{"compound": "TaNb", "space_group": "Fd-3m", "measured": "Nb0.5Ta0.5 (alloy, Im-3m): resistivity = 16.66 μΩ cm (300 K, drawn wire)", "method": "r2SCAN", "resistivity ρ at 300 K [micro-ohm cm]": 17}